ωB97M-V/SMD//B3LYP-D4 run on Ge–Si bond cleavage in GeH2(SiH3)-SiH3 (a cluster model of SiGe) by OH⁻ in aqueous solution, explicit solvation by 6 extra waters, 1 molar etchant, direct channel, not via an adduct (remark: this method missed its lab check; the change with temperature is unreliable; ωB97M-V's barriers for Ge and SiGe are far above those from measured etch rates) finished: Gibbs energy barrier at 80 °C (largest rise from the reactants or any minimum reached first) = 130.4 kJ/mol, log10 of the Eyring rate per bond in s⁻¹ (80 °C, 1 mol/L of etchant) = -6.4
ωB97M-V/SMD//B3LYP-D4 run on acid hydrolysis of the Si–O bond in the SiO2 cluster model Si(OH)3-OSiH3 by aqueous H3O⁺, 6 additional explicit water molecules, 1 M etchant, associative mechanism (remark: this method missed its lab check; the change with temperature is unreliable; probably too high, as the hydronium must stay beside the bond) finished: Gibbs energy barrier at 80 °C (largest rise from the reactants or any minimum reached first) = 83.9 kJ/mol, log10 of the Eyring rate per bond in s⁻¹ (80 °C, 1 mol/L of etchant) = 0.5, Gibbs energy barrier at 160 °C (largest rise from the reactants or any minimum reached first) = 99.9 kJ/mol, log10 of the Eyring rate per bond in s⁻¹ (160 °C, 1 mol/L of etchant) = 0.9
ωB97M-V/SMD//B3LYP-D4 run on the aqueous cleavage of the In-As bond of In(OH)2(H2O)-AsH2 (a cluster model of InAs) by acid hydrolysis with H3O⁺, 6 further explicit waters, etchant at 1 mol/L, hydrolysis (remark: this method missed its lab check; the change with temperature is unreliable; the metal has fewer neighbors than in many solids, so may react far more easily than its film; the metal may hold too few waters; ωB97M-V's barriers on metals are below measured ones) finished: Gibbs energy barrier at 80 °C (largest rise from the reactants or any minimum reached first) = 95.2 kJ/mol, log10 of the Eyring rate per bond in s⁻¹ (80 °C, 1 mol/L of etchant) = -1.2, Gibbs energy barrier at 160 °C (largest rise from the reactants or any minimum reached first) = 96.3 kJ/mol, log10 of the Eyring rate per bond in s⁻¹ (160 °C, 1 mol/L of etchant) = 1.3
ωB97M-V/SMD//B3LYP-D4 run on NH3-assisted hydrolysis of the Si–H bond of the silicon cluster model Si(SiH3)F2-H in aqueous solution, 3 additional explicit water molecules, 1 M etchant, associative mechanism (remark: this method missed its lab check; the change with temperature is unreliable) finished: Gibbs energy barrier at 80 °C (largest rise from the reactants or any minimum reached first) = 62.3 kJ/mol, log10 of the Eyring rate per bond in s⁻¹ (80 °C, 1 mol/L of etchant) = 3.6